DFT results

DFT (r2SCAN) predicts that AgNiCoO$_{4}$ (space group P2/m) has a magnetic moment of 0.00 μB per atom.
rev-vdW-DF2 predicts that KMoOCl5 (space group C2/m) has a magnetic moment of 0.00 μB per atom.
DFT (r2SCAN) predicts that MgSn2Sb3 (space group P-3m1) has a magnetic moment of 0.00 μB per atom.
rev-vdW-DF2 gives Ba$_{3}$Ir (space group Cmcm) a magnetic moment of 0.00 μB per atom.